Formula & Symmetry & Theory & Remark & Result \\
\hline
cubic B6 Ce1 H24 Sc1 & Fm$\bar{3}$ & r2SCANh & - & H$_{2}$ release energy 0.30 eV per molecule; weight fraction released as H$_{2}$ in the first step 4.96 % \\
trigonal H6 Na2 Si1 & P$\bar{3}$m1 & r2SCAN meta-GGA & - & H$_{2}$ release energy 0.03 eV per molecule; weight fraction released as H$_{2}$ in the first step 5.03 % \\
tetragonal scandium palladium hydride (Sc$_{5}$PdH$_{4}$) & P4/mmm & r2SCAN meta-GGA & the crystal is unstable & H$_{2}$ release energy 1.98 eV per molecule \\
SrMgH4 & Cmc21 & r2SCAN meta-GGA & - & H$_{2}$ release energy 0.94 eV per molecule; weight fraction released as H$_{2}$ in the first step 1.74 % \\